With PBEsol ΔSCF on r²SCAN geometries, we obtain for Be on Ga's site next to interstitial Li in wurtzite GaN [P63mc] (charge 0, atom: Li with 5 N at 1.88 to 2.29 Å, 1 Be at 2.10 Å and 5 Ga at 2.27 to 2.61 Å, part of the defect) (remark: such values missed their lab check, which had only other elements) a core-level Li 1s binding-energy shift (relative to Li on Ga's site at charge -2) of 3.08 eV. With harmonic transition-state theory on RPBE//rev-vdW-DF2, we obtain for loss of one F atom from adsorbed AlF2 to the surface, forming AlF* and F*, on Al-terminated NiAl(100) a log10 of the forward rate constant in s⁻¹ (200 °C) of 9.2, a log10 of the forward rate constant in s⁻¹ (300 °C) of 9.9, a log10 of the forward rate constant in s⁻¹ (400 °C) of 10.3 and a log10 of the backward rate constant in s⁻¹ (300 °C, per site at unit coverages) of 5.0. With HSE06-D3(BJ)//r²SCAN+rVV10, we obtain for the ligand transfer F* + AlCl(CH3)2 → Cl* + AlF(CH3)2, which hands Cl to a top Hf atom (originally bonded to 6 F; already with 1 Cl in place of as many F) on HfF4 (100) surface (1.52 nm² cell) (remark: not checked against measurements) an adsorption energy before reaction (negative if bound) of -1.76 eV, a reaction energy (from the separated reactants to the separated products) of 0.34 eV, a reaction energy (from the separated reactants to the adsorbed products, before desorption) of -1.25 eV and a desorption energy of the gaseous product of 1.59 eV. With r²SCAN+rVV10//rev-vdW-DF2, we obtain for the reaction RuCp2* + H* → Ru(Cp)* + CpH* on Al/Ru-terminated RuAl(110) (remark: this method puts whole depositions too far uphill; the slab's lower magnetic state isn't used) a reaction energy (each species adsorbed separately) of -1.57 eV. Calculations on one impact of a neutral 25 eV Ar atom on α-quartz SiO2(0001) with 9.7 geminal silanols per nm², after adding 5.6 HF per nm² (incident along the normal, aimed at a point 0.1 Å from the highest Si atom, on a line that passes 0.63 Å from O 3.1 Å above the top and 0.63 Å from H 2.6 Å above the top, slab at 0 K) with r²SCAN (remark: not checked against measurements; a longer run might end differently; one trajectory, not a mean) yield a lasting energy change (of the relaxed slab and whatever left it, at rest, over the untouched slab and the free projectile) of 2.05 eV. With r²SCAN ΔSCF on r²SCAN+rVV10 geometries, we obtain for an Al atom (bonded to 2 C and Cl, and to O of the surface) of intact adsorbed AlMe2Cl on bare, unpassivated (101) surface of the anatase polymorph of TiO2 (coverage 0.86 per nm²) (remark: not checked against measurements) a core-level Al 2p3/2 binding-energy shift (relative to Al bonded to 2 C and Cl in gaseous AlMe2Cl) of -2.09 eV, an initial-state part of the Al 2p3/2 shift (relative to Al bonded to 2 C and Cl in gaseous AlMe2Cl) of -0.62 eV and a final-state (screening) part of the Al 2p3/2 shift (relative to Al bonded to 2 C and Cl in gaseous AlMe2Cl) of -1.47 eV. Calculations on F-precovered (15.4 atoms/nm²), Si-terminated C54-TiSi2(111) with adsorbed SiH2Cl2 (1.36 nm² cell) with optB88-vdW//rev-vdW-DF2 (remark: the same calculation in rev-vdW-DF2 missed its lab check on clean surfaces; the surface itself rearranges; the layer rearranges into a lower form than its reference; an adsorbed state may be short-lived; may include a further rebuilding of the surface; it binds differently on the clean surface) yield a change in adsorption energy from the clean surface (positive if weaker) of -0.08 eV. With optB88-vdW//rev-vdW-DF2, we obtain for SiH2Cl on Si-terminated tetragonal MoSi2(112) with 16.9 preadsorbed F atoms per nm² (1.24 nm² cell) (remark: the same calculation in rev-vdW-DF2 missed its lab check on clean surfaces; the surface itself rearranges; the layer rearranges into a higher form than its reference, and a lower one may exist; the layer has a lower arrangement that the search missed; may include a further rebuilding of the surface) a formation energy (against SiH4(g), HCl(g) and H2(g)) of -0.25 eV. Calculations on polar orthorhombic (Pca21) Hf0.5Zr0.5O2 with N on 3.12% of the anion sites and compensating vacancies on 1.56% of the O sites ((001) film at 0% biaxial strain, one quasi-random Hf16Zr16O61N2 cell, uniform polarization reversal with oxygen crossing the cation planes, through Pbcm) with HSE06 on r²SCAN+rVV10 geometries yield a computed band gap (at the transition state) of 4.07 eV. With r²SCAN+rVV10, we obtain for the reaction AsH2C(CH3)3(g) → AsHC(CH3)3* + H* (dissociative adsorption; AsHC(CH3)3 goes to the Ge atom and H to the Sn atom) at neighbouring atoms of two dimers in one row (bare Ge and bare Sn) on clean Ge(001)-2×1 (2.56 nm² cell) (remark: not checked against measurements) an adsorption energy before reaction (negative if bound) of -1.26 eV and a reaction energy (from the separated reactants to the product) of -1.24 eV. Calculations on the product complex of the gas-phase ligand exchange GeH4 + Al(N(CH3)2)3 → GeH3N(CH3)2 + AlH(N(CH3)2)2 (singlet) with ωB97M-V//ωB97X-D3(BJ) (remark: not checked against measurements) yield an enthalpy at 298 K relative to the separated reactants of -28.8 kJ/mol. With rev-vdW-DF2//r²SCAN+rVV10, we obtain for the reaction N-Si(SiCl3)Cl2* + N2H4 → N-Si(SiCl3)Cl(NHNH2)* + HCl (co-reactant's ligand exchange; following N-H* + Si2Cl6 → N-Si(SiCl3)Cl2* + HCl; the grafted Si is bonded to one NH of the surface; SiCl3 = trichlorosilyl) on (0001) surface of β-Si3N4 covered by 6.0 NH2 and 6.0 NH per nm² (1.50 nm² cell) (remark: not checked against measurements) an adsorption energy before reaction (negative if bound) of -0.72 eV, a reaction energy (from the separated reactants to the separated products) of 0.36 eV, a reaction energy (from the separated reactants to the separated products, at the best site found) of 0.15 eV, a reaction energy (from the separated reactants to the adsorbed products, before desorption) of -0.62 eV and a desorption energy of the gaseous product of 0.98 eV. With r²SCAN, we obtain for SiC [P63mc] (6H polytype, in tension along [10-10], other stresses relaxed) a distance between the Si-C neighbours that the load stretches most (at 12.5% tensile strain) of 2.080 Å, a distance between the Si-C neighbours that the load stretches most (at 15% tensile strain) of 2.144 Å, a distance between the Si-C neighbours that the load stretches most (at 17.5% tensile strain) of 2.226 Å, a distance between the Si-C neighbours that the load stretches most (at 18.8% tensile strain) of 2.277 Å and a distance between the Si-C neighbours that the load stretches most (at 20% tensile strain) of 2.336 Å. Calculations on a substitutional Ni impurity at the B site (Ni_B) in c-BN (charge +1, spin 1, about Cs symmetry, nucleus: N with 4 B at 1.55 to 1.57 Å, 3.97 Å from the atom with the most spin, mean of 2 alike) with PBEsol on HSE06 geometries yield an isotropic ¹⁴N hyperfine coupling a of 2.19 MHz, an axial ¹⁴N hyperfine coupling b (A∥ = a + 2b) of 0.81 MHz, a quadrupole coupling eQVzz/h of ¹⁴N of -0.15 MHz and a net spin on the atom (in its Voronoi cell) of 0.024 electrons. Calculations on the half-monolayer (2×1)-O structure on W(110), with O in threefold-coordinated hollows, after adsorbing F at an areal density of 21.2 × 10¹⁴ cm⁻² (1.13 nm² cell) with r²SCAN+rVV10 (remark: a rebuilt layer, which a real surface needn't reach; from a provisional projection) yield a mean F-W ICOHP (added F bonded to 1 W) of -6.82 eV and a mean F-W bond order ICOBI (added F bonded to 1 W) of 0.82. With r²SCAN, we obtain for interstitial S (S_i) in IrO2 [P42/mnm] (most stable site, S takes a site of O and pushes that atom out, S next to 1 O, host O displaced off the lattice sites) a vibrational energy ħω of S in the fixed host (lowest of three modes) of 63 meV, a vibrational energy ħω of S in the fixed host (middle of three modes) of 66 meV and a vibrational energy ħω of S in the fixed host (highest of three modes) of 75 meV.